First-principles data

formula & space group & system & theory & result \\
\hline
Be6S5O & P31m & - & PBEsol & direction-averaged hole mass m$_{h}$ (harmonic mean) 0.579 m0; maximum phonon frequency at Γ (simulation cell) 677.3 cm⁻¹; mixing energy relative to BeO and BeS in the P63mc structure 90.08 meV/atom; Voigt–Reuss–Hill shear modulus 72.46 GPa; Young's modulus E in the Hill approximation 177.9 GPa; ν$_{H}$ 0.228 \\
Ti$_{5}$In intermetallic & No. 189 & -0.5% biaxial strain in the (0001) plane & LDA & calculated bandgap 0.00 eV \\
Zr$_{2}$VIn$_{3}$ intermetallic & No. 166 & - & r2SCAN & ΔH$_{f}$ -0.20 eV atom⁻¹ \\
TaMo3N4 & P-3m1 & - & LDA & density of states within about 0.2 eV of the Fermi energy 0.356 states/eV per atom \\
copper indium gallium selenide (Cu$_{2}$InGaSe$_{4}$) & No. 121 & - & HSE06 & volume 23.4 Å3/atom \\
Al$_{4}$GaSb$_{3}$As$_{2}$ & No. 160 & - & MN12-SX & calculated E$_{g}$^dir 0.561 eV \\
Sr$_{2}$PtZn intermetallic & No. 38 & - & HSE06 & min. optical phonon freq. at Γ (imag. as negative) 69.76 cm⁻¹ \\
indium gallium aluminum phosphide (InGa$_{2}$AlP$_{4}$) & No. 111 & - & PET-MAD-S 1.6 (machine-learned potential) & volume 21.6 Å3/atom \\